Computed values

LuZn2 (space group Imma) / r2SCAN / bare Drude plasma energy: 4.79 eV / smallest eigenvalue of the unscreened plasma frequency tensor: 4.28 eV / energy of the lowest-lying plasmon: 14.19 eV / quasi-static Q_LSPR (−ε1/ε2) at 633 nm: 0.75 / fraction of incident sunlight absorbed by an opaque specimen: 35 % / luminous transmittance of a 10 nm thick film: 38 %
ZrIr₂Zn (space group P4/mmm) / r2SCAN / bare Drude plasma energy: 3.64 eV / smallest eigenvalue of the unscreened plasma frequency tensor: 1.07 eV / energy of the lowest-lying plasmon: 13.93 eV / fraction of incident sunlight absorbed by an opaque specimen: 46 % / luminous transmittance of a 10 nm thick film: 17 % / spectral extent of optical hyperbolicity: 0.13 eV
Zr4PTe4 (space group C2/m) / r2SCAN+rVV10 / bare Drude plasma energy: 2.20 eV / smallest eigenvalue of the unscreened plasma frequency tensor: 0.76 eV / energy of the lowest-lying plasmon: 17.85 eV / fraction of incident sunlight absorbed by an opaque specimen: 55 % / luminous transmittance of a 10 nm thick film: 25 % / spectral extent of optical hyperbolicity: 0.40 eV
Rh₃VS₄ (space group P-43m) / r2SCAN / bare Drude plasma energy: 1.92 eV / energy of the lowest-lying plasmon: 4.10 eV / above-plasmon transparency window width: 0.00 eV / quasi-static Q_LSPR (−ε1/ε2) at 633 nm: 0.27 / fraction of incident sunlight absorbed by an opaque specimen: 51 % / luminous transmittance of a 10 nm thick film: 40 %
Hf₃Cu₄Si₂ (space group P-62m) / r2SCAN / bare Drude plasma energy: 2.47 eV / smallest eigenvalue of the unscreened plasma frequency tensor: 2.42 eV / energy of the lowest-lying plasmon: 17.08 eV / fraction of incident sunlight absorbed by an opaque specimen: 48 % / luminous transmittance of a 10 nm thick film: 20 % / spectral extent of optical hyperbolicity: 0.00 eV
BaSrAgZn (space group F-43m) / r2SCAN / bare Drude plasma energy: 4.27 eV / energy of the lowest-lying plasmon: 6.87 eV / quasi-static Q_LSPR (−ε1/ε2) at 633 nm: 0.35 / fraction of incident sunlight absorbed by an opaque specimen: 40 % / luminous transmittance of a 10 nm thick film: 48 % / mean imaginary part of the interband dielectric function from 800 to 2500 nm: 22
SrMg₂Pt₄Ge₄ (space group I-42m) / r2SCAN / bare Drude plasma energy: 3.17 eV / smallest eigenvalue of the unscreened plasma frequency tensor: 2.95 eV / energy of the lowest-lying plasmon: 15.56 eV / fraction of incident sunlight absorbed by an opaque specimen: 53 % / luminous transmittance of a 10 nm thick film: 24 % / spectral extent of optical hyperbolicity: 0.00 eV
Ni2TiAl (space group Fm-3m) / r2SCAN / bare Drude plasma energy: 4.35 eV / energy of the lowest-lying plasmon: 16.42 eV / fraction of incident sunlight absorbed by an opaque specimen: 48 % / luminous transmittance of a 10 nm thick film: 23 % / mean imaginary part of the interband dielectric function from 800 to 2500 nm: 25
Ca₂Cu₃AuSn₄ (space group P-4m2) / r2SCAN / bare Drude plasma energy: 5.78 eV / smallest eigenvalue of the unscreened plasma frequency tensor: 5.30 eV / energy of the lowest-lying plasmon: 12.19 eV / quasi-static Q_LSPR (−ε1/ε2) at 633 nm: 0.70 / fraction of incident sunlight absorbed by an opaque specimen: 36 % / luminous transmittance of a 10 nm thick film: 42 %
La₂Au₃Al₄Sb (space group P-4m2) / r2SCAN / bare Drude plasma energy: 4.04 eV / smallest eigenvalue of the unscreened plasma frequency tensor: 2.97 eV / energy of the lowest-lying plasmon: 12.91 eV / fraction of incident sunlight absorbed by an opaque specimen: 41 % / luminous transmittance of a 10 nm thick film: 22 % / spectral extent of optical hyperbolicity: 0.00 eV
WFe₅ (space group F-43m) / r2SCAN / bare Drude plasma energy: 3.39 eV / energy of the lowest-lying plasmon: 9.56 eV / quasi-static Q_LSPR (−ε1/ε2) at 633 nm: 0.04 / fraction of incident sunlight absorbed by an opaque specimen: 40 % / luminous transmittance of a 10 nm thick film: 17 % / mean imaginary part of the interband dielectric function from 800 to 2500 nm: 46
Ta₄Ru (space group I4/m) / r2SCAN / bare Drude plasma energy: 5.24 eV / smallest eigenvalue of the unscreened plasma frequency tensor: 4.85 eV / energy of the lowest-lying plasmon: 9.85 eV / quasi-static Q_LSPR (−ε1/ε2) at 633 nm: 0.12 / fraction of incident sunlight absorbed by an opaque specimen: 36 % / luminous transmittance of a 10 nm thick film: 19 %